First-principles data

We ran GGA-PBE on a neutral O interstitial defect (O_i) in CHf2Sn MAX phase (space group P63/mmc) (32 atoms per supercell) and found that its largest atomic shift in the host crystal is 0.472 Å.